{"formula": "IrGe", "sg": "No. 198", "xc": "DFT-PBEsol", "near-Fermi-level density of states (DOS, window half-width ≈ 0.2 eV) [states/eV per atom]": 0.166}
{"formula": "Rh4TiScGe4", "sg": "No. 65", "xc": "PET-OMAD-S (machine-learned potential)", "K0 [GPa]": 155}